DFT results

- an O vacancy with added 2 H near the interface of amorphous Al2O3 on amorphous InGaZnO4, 2.4 Å into the amorphous InGaZnO4 from interface 1: hybrid DFT (HSE06) (remark: one site in one model; a nearby site is lower; a lower state of another sort isn't counted; a lower structure may be missing; includes a wider rearrangement of the stack; not checked against measurements) E$_{bind}$ (>0 if bound) with respect to 2 separate H_i at 4.7 Å inside a-InGaZnO$_{4}$, E$_{F}$ at the a-InGaZnO$_{4}$ conduction-band minimum -0.19 eV